CaAg2S2 (P-3m1); PBEsol (remark: without LO-TO splitting); highest phonon wavenumber at q = 0 (without LO–TO splitting) 259 cm^-1